| Compound | Space group | Theory | Calculated smallest direct gap [eV] | Calculated energy gap including spin-orbit interaction [eV] | Mass density [g cm⁻³] | E_compound − E_competing phases [meV/atom] |
|---|---|---|---|---|---|---|
| TlLa3O6 | Ia-3 | hybrid DFT (HSE06) | 2.56 | 2.37 | 6.83 | 77 |